formula  symmetry  system  method  remark  result
monoclinic SnTiZr2O8  P2, monoclinic  electrons  r2SCAN + SOC  -  Seebeck coefficient at 600 K (doping 1e+18 per cm³) -770 μV/K; Seebeck coefficient at 600 K (doping 1e+19 per cm³) -572 μV/K; Seebeck coefficient at 600 K (doping 1e+20 per cm³) -374 μV/K; Seebeck coefficient at 600 K (doping 1e+21 per cm³) -176 μV/K
2H-CuScO2  P63/mmc  electrons  r2SCAN + SOC  -  Seebeck coefficient at 600 K (doping 1e+18 per cm³) -718 μV/K; Seebeck coefficient at 600 K (doping 1e+19 per cm³) -521 μV/K; Seebeck coefficient at 600 K (doping 1e+20 per cm³) -327 μV/K; Seebeck coefficient at 600 K (doping 1e+21 per cm³) -159 μV/K
tetragonal GaZn2PN4  I-4, tetragonal  holes  HSE06 + SOC  -  Seebeck coefficient at 600 K (doping 1e+18 per cm³) 736 μV/K; Seebeck coefficient at 600 K (doping 1e+19 per cm³) 538 μV/K; Seebeck coefficient at 600 K (doping 1e+20 per cm³) 343 μV/K; Seebeck coefficient at 600 K (doping 1e+21 per cm³) 171 μV/K
zinc-blende CdTe  F-43m  electrons  r2SCAN + SOC  -  Seebeck coefficient at 600 K (doping 1e+18 per cm³) -283 μV/K; Seebeck coefficient at 600 K (doping 1e+19 per cm³) -118 μV/K
Ag2HgSiSe2S2  Fmm2  holes  r2SCAN + SOC  The undoped crystal's own electrons and holes change the coefficient by 10 μV/K or more up to 10¹⁸ per cm³ at 600 K and up to 10¹⁹ at 900 K, and the second set's often at heavier doping and lower temperature too. Those values, of which some even have their sign reversed, hang on the gap, and on giving electrons and holes the same relaxation time. r2SCAN usually makes a gap too narrow. HSE06 gives these bands a gap of 1.08 eV  Seebeck coefficient at 600 K (doping 1e+18 per cm³) 243 μV/K; Seebeck coefficient at 600 K (doping 1e+19 per cm³) 430 μV/K; Seebeck coefficient at 600 K (doping 1e+20 per cm³) 245 μV/K; Seebeck coefficient at 600 K (doping 1e+21 per cm³) 97 μV/K
rhombohedral rubidium hexafluorobismuthate  R-3, rhombohedral  electrons  HSE06 + SOC  -  Seebeck coefficient at 600 K (doping 1e+18 per cm³) -602 μV/K; Seebeck coefficient at 600 K (doping 1e+19 per cm³) -404 μV/K; Seebeck coefficient at 600 K (doping 1e+20 per cm³) -214 μV/K; Seebeck coefficient at 600 K (doping 1e+21 per cm³) -68 μV/K
tetragonal ordered Ba0.5Sr0.5TiN2  P4mm, tetragonal  electrons  HSE06 + SOC  -  Seebeck coefficient at 600 K (doping 1e+18 per cm³) -525 μV/K; Seebeck coefficient at 600 K (doping 1e+19 per cm³) -327 μV/K; Seebeck coefficient at 600 K (doping 1e+20 per cm³) -133 μV/K
PtSnS  Pca21  holes  r2SCAN + SOC  The undoped crystal's own electrons and holes change the coefficient by 10 μV/K or more up to 10¹⁹ per cm³ at 900 K, and the second set's often at heavier doping and lower temperature too. Those values hang on the gap, and on giving electrons and holes the same relaxation time. r2SCAN usually makes a gap too narrow. HSE06 gives these bands a gap of 1.03 eV  Seebeck coefficient at 600 K (doping 1e+18 per cm³) 676 μV/K; Seebeck coefficient at 600 K (doping 1e+19 per cm³) 487 μV/K; Seebeck coefficient at 600 K (doping 1e+20 per cm³) 293 μV/K; Seebeck coefficient at 600 K (doping 1e+21 per cm³) 116 μV/K
monoclinic Pb2AgBr5  C2/c, monoclinic  holes  HSE06 + SOC  -  Seebeck coefficient at 600 K (doping 1e+18 per cm³) 613 μV/K; Seebeck coefficient at 600 K (doping 1e+19 per cm³) 415 μV/K; Seebeck coefficient at 600 K (doping 1e+20 per cm³) 218 μV/K; Seebeck coefficient at 600 K (doping 1e+21 per cm³) 55 μV/K
antiperovskite InNd3C  -  electrons  r2SCAN + SOC  The undoped crystal's own electrons and holes change the coefficient by 10 μV/K or more up to 10²¹ per cm³ at 300 K, up to 10²¹ at 600 K and up to 10²¹ at 900 K, and the second set's often at heavier doping and lower temperature too. Those values, of which some even have their sign reversed, hang on the overlap, and on giving electrons and holes the same relaxation time. r2SCAN can close a real gap. In the DFT code and without spin-orbit coupling, HSE06 gives these bands no gap  Seebeck coefficient at 600 K (doping 1e+18 per cm³) 25 μV/K; Seebeck coefficient at 600 K (doping 1e+19 per cm³) 24 μV/K; Seebeck coefficient at 600 K (doping 1e+20 per cm³) 18 μV/K; Seebeck coefficient at 600 K (doping 1e+21 per cm³) -37 μV/K
tetragonal NbSiAs  P4/nmm, tetragonal  electrons  r2SCAN + SOC  The undoped crystal's own electrons and holes change the coefficient by 10 μV/K or more up to 10²¹ per cm³ at 300 K, up to 10²¹ at 600 K and up to 10²¹ at 900 K, and the second set's often at heavier doping and lower temperature too. Those values, of which some even have their sign reversed, hang on the overlap, and on giving electrons and holes the same relaxation time. r2SCAN can close a real gap. HSE06 gives these bands no gap  Seebeck coefficient at 600 K (doping 1e+18 per cm³) -6 μV/K; Seebeck coefficient at 600 K (doping 1e+19 per cm³) -6 μV/K; Seebeck coefficient at 600 K (doping 1e+20 per cm³) -9 μV/K; Seebeck coefficient at 600 K (doping 1e+21 per cm³) -33 μV/K
monoclinic barium trimolybdate  P21/c, monoclinic  holes  HSE06 + SOC  The holes are so heavy that they may hop rather than move in bands, which the calculation assumes  Seebeck coefficient at 600 K (doping 1e+18 per cm³) 822 μV/K; Seebeck coefficient at 600 K (doping 1e+19 per cm³) 623 μV/K; Seebeck coefficient at 600 K (doping 1e+20 per cm³) 425 μV/K; Seebeck coefficient at 600 K (doping 1e+21 per cm³) 225 μV/K
monoclinic ordered BaTe0.2S0.8  C2/m, monoclinic  holes  r2SCAN + SOC  -  Seebeck coefficient at 600 K (doping 1e+18 per cm³) 629 μV/K; Seebeck coefficient at 600 K (doping 1e+19 per cm³) 431 μV/K; Seebeck coefficient at 600 K (doping 1e+20 per cm³) 239 μV/K; Seebeck coefficient at 600 K (doping 1e+21 per cm³) 67 μV/K
tetragonal AuAg2AsS4  I-4, tetragonal  electrons  r2SCAN + SOC  The undoped crystal's own electrons and holes change the coefficient by 10 μV/K or more up to 10¹⁸ per cm³ at 600 K and up to 10¹⁹ at 900 K, and the second set's often at heavier doping and lower temperature too. Those values hang on the gap, and on giving electrons and holes the same relaxation time. r2SCAN usually makes a gap too narrow. HSE06 gives these bands a gap of 0.83 eV  Seebeck coefficient at 600 K (doping 1e+18 per cm³) -131 μV/K; Seebeck coefficient at 600 K (doping 1e+19 per cm³) -123 μV/K; Seebeck coefficient at 600 K (doping 1e+20 per cm³) -57 μV/K
monoclinic SnAg3P7  P21/m, monoclinic  holes  r2SCAN + SOC  The undoped crystal's own electrons and holes change the coefficient by 10 μV/K or more up to 10¹⁸ per cm³ at 600 K and up to 10¹⁹ at 900 K, and the second set's often at heavier doping and lower temperature too. Those values hang on the gap, and on giving electrons and holes the same relaxation time. r2SCAN usually makes a gap too narrow. HSE06 gives these bands a gap of 1.09 eV  Seebeck coefficient at 600 K (doping 1e+18 per cm³) 602 μV/K; Seebeck coefficient at 600 K (doping 1e+19 per cm³) 424 μV/K; Seebeck coefficient at 600 K (doping 1e+20 per cm³) 236 μV/K; Seebeck coefficient at 600 K (doping 1e+21 per cm³) 86 μV/K
Mg3PtO2(BO3)2  C2/m  electrons  HSE06 + SOC  The electrons are so heavy that they may hop rather than move in bands, which the calculation assumes  Seebeck coefficient at 600 K (doping 1e+18 per cm³) -833 μV/K; Seebeck coefficient at 600 K (doping 1e+19 per cm³) -634 μV/K; Seebeck coefficient at 600 K (doping 1e+20 per cm³) -436 μV/K; Seebeck coefficient at 600 K (doping 1e+21 per cm³) -236 μV/K
orthorhombic barium perchlorate  Fddd, orthorhombic  holes  HSE06 + SOC  The holes are so heavy that they may hop rather than move in bands, which the calculation assumes  Seebeck coefficient at 600 K (doping 1e+18 per cm³) 840 μV/K; Seebeck coefficient at 600 K (doping 1e+19 per cm³) 642 μV/K; Seebeck coefficient at 600 K (doping 1e+20 per cm³) 444 μV/K; Seebeck coefficient at 600 K (doping 1e+21 per cm³) 245 μV/K
triclinic GaYBa2S5  P-1, triclinic  holes  HSE06 + SOC  -  Seebeck coefficient at 600 K (doping 1e+18 per cm³) 612 μV/K; Seebeck coefficient at 600 K (doping 1e+19 per cm³) 415 μV/K; Seebeck coefficient at 600 K (doping 1e+20 per cm³) 227 μV/K; Seebeck coefficient at 600 K (doping 1e+21 per cm³) 85 μV/K
In4As3P  P-43m  electrons  HSE06 + SOC  -  Seebeck coefficient at 600 K (doping 1e+18 per cm³) -196 μV/K; Seebeck coefficient at 600 K (doping 1e+19 per cm³) -73 μV/K
rhombohedral Al2MgSe4  R-3m, rhombohedral  electrons  r2SCAN + SOC  -  Seebeck coefficient at 600 K (doping 1e+18 per cm³) -427 μV/K; Seebeck coefficient at 600 K (doping 1e+19 per cm³) -248 μV/K; Seebeck coefficient at 600 K (doping 1e+20 per cm³) -173 μV/K; Seebeck coefficient at 600 K (doping 1e+21 per cm³) -100 μV/K
orthorhombic ordered Hg0.25Zn0.75S  Pmn21, orthorhombic  holes  r2SCAN + SOC  -  Seebeck coefficient at 600 K (doping 1e+18 per cm³) 653 μV/K; Seebeck coefficient at 600 K (doping 1e+19 per cm³) 456 μV/K; Seebeck coefficient at 600 K (doping 1e+20 per cm³) 267 μV/K; Seebeck coefficient at 600 K (doping 1e+21 per cm³) 114 μV/K
Rb3PtH5  P4/mbm  electrons  HSE06 + SOC  -  Seebeck coefficient at 600 K (doping 1e+18 per cm³) -700 μV/K; Seebeck coefficient at 600 K (doping 1e+19 per cm³) -501 μV/K; Seebeck coefficient at 600 K (doping 1e+20 per cm³) -304 μV/K; Seebeck coefficient at 600 K (doping 1e+21 per cm³) -115 μV/K
rhombohedral DyRbS2  R-3m, rhombohedral  electrons  r2SCAN + SOC  -  Seebeck coefficient at 600 K (doping 1e+18 per cm³) -622 μV/K; Seebeck coefficient at 600 K (doping 1e+19 per cm³) -424 μV/K; Seebeck coefficient at 600 K (doping 1e+20 per cm³) -232 μV/K; Seebeck coefficient at 600 K (doping 1e+21 per cm³) -81 μV/K
orthorhombic germanium disulphide  Fdd2, orthorhombic  electrons  r2SCAN + SOC  -  Seebeck coefficient at 600 K (doping 1e+18 per cm³) -700 μV/K; Seebeck coefficient at 600 K (doping 1e+19 per cm³) -501 μV/K; Seebeck coefficient at 600 K (doping 1e+20 per cm³) -304 μV/K; Seebeck coefficient at 600 K (doping 1e+21 per cm³) -118 μV/K
monoclinic lead(II) metavanadate  C2/m, monoclinic  electrons  HSE06 + SOC  The electrons are so heavy that they may hop rather than move in bands, which the calculation assumes  Seebeck coefficient at 600 K (doping 1e+18 per cm³) -828 μV/K; Seebeck coefficient at 600 K (doping 1e+19 per cm³) -630 μV/K; Seebeck coefficient at 600 K (doping 1e+20 per cm³) -431 μV/K; Seebeck coefficient at 600 K (doping 1e+21 per cm³) -232 μV/K
AlN  Fm-3m  electrons  r2SCAN + SOC  -  Seebeck coefficient at 600 K (doping 1e+18 per cm³) -570 μV/K; Seebeck coefficient at 600 K (doping 1e+19 per cm³) -373 μV/K; Seebeck coefficient at 600 K (doping 1e+20 per cm³) -188 μV/K; Seebeck coefficient at 600 K (doping 1e+21 per cm³) -68 μV/K
rhombohedral trilithium hexahydroaluminate  R-3, rhombohedral  holes  r2SCAN + SOC  -  Seebeck coefficient at 600 K (doping 1e+18 per cm³) 748 μV/K; Seebeck coefficient at 600 K (doping 1e+19 per cm³) 550 μV/K; Seebeck coefficient at 600 K (doping 1e+20 per cm³) 352 μV/K; Seebeck coefficient at 600 K (doping 1e+21 per cm³) 162 μV/K
rhombohedral RhBi2AgO6  R3, rhombohedral  electrons  r2SCAN + SOC  The undoped crystal's own electrons and holes change the coefficient by 10 μV/K or more up to 10¹⁹ per cm³ at 300 K, up to 10²⁰ at 600 K and up to 10²⁰ at 900 K, and the second set's often at heavier doping and lower temperature too. Those values hang on the gap, and on giving electrons and holes the same relaxation time. r2SCAN usually makes a gap too narrow. HSE06 gives these bands a gap of 0.86 eV  Seebeck coefficient at 600 K (doping 1e+18 per cm³) -117 μV/K; Seebeck coefficient at 600 K (doping 1e+19 per cm³) -143 μV/K; Seebeck coefficient at 600 K (doping 1e+20 per cm³) -232 μV/K; Seebeck coefficient at 600 K (doping 1e+21 per cm³) -110 μV/K
cubic rubidium hexachloroplumbate(IV)  Fm-3m, cubic  electrons  r2SCAN + SOC  -  Seebeck coefficient at 600 K (doping 1e+18 per cm³) -471 μV/K; Seebeck coefficient at 600 K (doping 1e+19 per cm³) -277 μV/K; Seebeck coefficient at 600 K (doping 1e+20 per cm³) -111 μV/K
hexagonal SnCuY3S7  P63, hexagonal  electrons  HSE06 + SOC  -  Seebeck coefficient at 600 K (doping 1e+18 per cm³) -639 μV/K; Seebeck coefficient at 600 K (doping 1e+19 per cm³) -441 μV/K; Seebeck coefficient at 600 K (doping 1e+20 per cm³) -249 μV/K; Seebeck coefficient at 600 K (doping 1e+21 per cm³) -82 μV/K
triclinic SnTi4O10  P-1, triclinic  holes  r2SCAN + SOC  -  Seebeck coefficient at 600 K (doping 1e+18 per cm³) 663 μV/K; Seebeck coefficient at 600 K (doping 1e+19 per cm³) 465 μV/K; Seebeck coefficient at 600 K (doping 1e+20 per cm³) 270 μV/K; Seebeck coefficient at 600 K (doping 1e+21 per cm³) 104 μV/K
cubic BeHg3Te4  P-43m, cubic  holes  HSE06 + SOC  -  Seebeck coefficient at 600 K (doping 1e+18 per cm³) 572 μV/K; Seebeck coefficient at 600 K (doping 1e+19 per cm³) 380 μV/K; Seebeck coefficient at 600 K (doping 1e+20 per cm³) 190 μV/K; Seebeck coefficient at 600 K (doping 1e+21 per cm³) 64 μV/K